First-principles data

PBEsol predicts that a (11-20) film of LiZrSe2 (about 11 Å thick, with Te for the outermost Se) has a work function of 4.47 eV.
vdW-DF-cx predicts that the (001) surface of Mn2VS4 [C2/m] (10.4 Å film) has a work function of 4.88 eV.